DFT results

monoclinic potassium nickel palladium sulfide (K₄NiPdS₄) (C2/m), (001) biaxial strain, ε = -3.6% by GGA-PBEsol => E_strained − E_unstrained 12.23 meV atom⁻¹, half-trace of the in-plane stress tensor (compression negative) -2.413 GPa
hexagonal zinc telluride (P6₃mc), (0001) biaxial strain, ε = -1% by bond-order (force field) => E_strained − E_unstrained 1.748 meV atom⁻¹, half-trace of the in-plane stress tensor (compression negative) -1.038 GPa
tetragonal magnesium boron nitride (P4/mmm), +1.5% biaxial (100) strain at constant perpendicular cell length by PET-MAD-S 1.6 (machine-learned potential) => E_strained − E_unstrained 4.830 meV atom⁻¹, half-trace of the in-plane stress tensor (compression negative) 4.687 GPa
monoclinic lanthanum yttrium oxide (La₇YO₁₂) (Pm), +1.6% biaxial (001) strain at constant perpendicular cell length by GGA-PBEsol => E_strained − E_unstrained 5.712 meV atom⁻¹, half-trace of the in-plane stress tensor (compression negative) 3.782 GPa
tetragonal Fe-Co-Ni compound FeCo₂Ni (I4̄m2), (001) biaxial strain, ε = -0.8% by SevenNet-0 (machine-learned potential) => E_strained − E_unstrained 0.550 meV atom⁻¹, half-trace of the in-plane stress tensor (compression negative) -1.020 GPa
orthorhombic RaAg₂SiS₄ (I222), shear strain of +2.4% between the [010] and [001] directions by PET-MAD-S 1.6+D3(BJ) (machine-learned potential) (remark: doubtful) => E_strained − E_unstrained 0.406 meV atom⁻¹, shearing stress 0.328 GPa
TiSiO4 (Pmmm), -1% biaxial strain in the (001) plane by GGA-PBEsol => E_strained − E_unstrained 4.313 meV atom⁻¹, half-trace of the in-plane stress tensor (compression negative) -7.206 GPa
monoclinic barium titanium sulfide (BaTiS₄) (C2/c), (100) biaxial strain, ε = +1% by GGA-PBEsol => E_strained − E_unstrained 1.151 meV atom⁻¹, half-trace of the in-plane stress tensor (compression negative) 0.743 GPa